compound, space group, system, functional, remark, surface formation energy [J/m2], observed
hexagonal SnRh2Y(10-10) surface, P63/mmc, film 7.7 angstroms in thickness, DFT-HSE06, doubtful: it includes the strain energy of another functional's geometry, 1.70, -
trigonal In3Sb2(10-10) surface, P-3m1, film 12.7 angstroms in thickness, DFT-PBEsol, -, 0.52, -
YSc2S3, P-3m1, "(10-10) surface, 12.9 Å film", DFT-PBEsol, -, 1.34, -
MgO, P63mc, "(11-20) surface, 4.9 Å film", DFT-PBEsol, -, 1.43, "MgO (Fm-3m): mean surface energy = 1 J/m² (298 K, in vacuum)"
Y3AlN, Cmcm, "(110) surface, 10.2 Å film", PET-MAD-S 1.6 (machine-learned potential), -, 1.13, -
monoclinic SnZn2Au8(100) surface, C2/m, film 21.2 angstroms in thickness, vdW-DF2, doubtful: it includes the strain energy of another functional's geometry, 0.33, -
hexagonal Sn3Pt2Sc3(10-10) surface, P-62m, film 6.4 angstroms in thickness, DFT-r2SCAN, -, 1.44, -
orthorhombic SnNiSc(100) surface, Pnma, film 13.2 angstroms in thickness, MACE-MPA-0 (machine-learned potential), -, 1.39, -
monoclinic Sn4AuSb2(110) surface, C2/m, film 7.9 angstroms in thickness, vdW-DF, doubtful: it includes the strain energy of another functional's geometry, 0.23, -
tetragonal TiHf2O6(001) surface, P42/mnm, film 9.4 angstroms in thickness, r2SCAN+D3(BJ), -, 2.22, -
rhombohedral Ni(0001) surface, R-3m, film 12.0 angstroms in thickness, SevenNet-l3i5 (machine-learned potential), -, 1.94, "Ni (Fm-3m): mean surface energy = 1.94 J/m² (at melting point, in vacuum, zero creep)"
rhombohedral Zn2Hg2CdTe5(010) surface, R3m, film 8.9 angstroms in thickness, DFT-r2SCAN, -, 0.20, -
Pb6S5, C2/m, "(110) surface, 11.8 Å film", N12, doubtful: it includes the strain energy of another functional's geometry, 0.20, -
cubic SnNiRhHf(110) surface, F-43m, film 9.0 angstroms in thickness, DFT (LDA), doubtful: it includes the strain energy of another functional's geometry, 1.69, -
trigonal IrNaS2(11-20) surface, P-3m1, film 9.1 angstroms in thickness, DFT-HSE06, doubtful: it includes the strain energy of another functional's geometry, 1.25, -
trigonal NiIr2Ru3(11-20) surface, P3m1, film 6.7 angstroms in thickness, DFT-HSE06, doubtful: it includes the strain energy of another functional's geometry, 3.36, -
Ca6PdBi2, P-62m, "(10-10) surface, 14.5 Å film", BEEF-vdW, doubtful: it includes the strain energy of another functional's geometry, 0.51, -
Ba3SiO, Pnma, "(001) surface, 3.7 Å film", DFT-PBEsol, -, 0.54, -
tetragonal ordered MgS0.5Te0.5(110) surface, I-42d, film 6.4 angstroms in thickness, PET-OMAD-S (machine-learned potential), -, 0.47, -
tetragonal Bi2CuY(101) surface, P4/nmm, film 8.1 angstroms in thickness, DFT-HSE06, doubtful: it includes the strain energy of another functional's geometry, 0.61, -
tetragonal W5Ta4Ti(110) surface, P4/mmm, film 6.8 angstroms in thickness, DFT-r2SCAN, -, 3.02, -
trigonal AuLaAsH(11-20) surface, P3m1, film 8.7 angstroms in thickness, DFT-HSE06, doubtful: it includes the strain energy of another functional's geometry, 0.71, -
Ba3MoO6, C2/m, "(010) surface, 6.0 Å film", DFT-r2SCAN, -, 0.58, -
cubic Al2CuRu(110) surface, Fm-3m, film 10.5 angstroms in thickness, BEEF-vdW, doubtful: it includes the strain energy of another functional's geometry, 1.46, -
tetragonal Cu4As(110) surface, I4/m, film 4.1 angstroms in thickness, DFT (LDA), doubtful: it includes the strain energy of another functional's geometry, 1.89, -
rhombohedral Cu2Pt3(0001) surface, R-3m, film 10.8 angstroms in thickness, DFT-r2SCAN, -, 1.05, -
In2AlSb3, Imm2, "(010) surface, 20.3 Å film", vdW-DF3-opt2, doubtful: it includes the strain energy of another functional's geometry, 0.50, -
trigonal Zr3YC2S2(11-20) surface, P3m1, film 6.9 angstroms in thickness, DFT-r2SCAN, -, 2.08, -
orthorhombic NiScSi3(100) surface, Cmmm, film 7.6 angstroms in thickness, DFT-PBEsol, -, 1.71, -
orthorhombic CrHf2N3(001) surface, Immm, film 9.2 angstroms in thickness, N12, doubtful: it includes the strain energy of another functional's geometry, 3.15, -
orthorhombic Al3NiY(010) surface, Pnma, film 8.0 angstroms in thickness, DFT-PBEsol, -, 1.65, -
MgZnO2, P4/nmm, "(100) surface, 6.0 Å film", DFT-r2SCAN, -, 2.01, -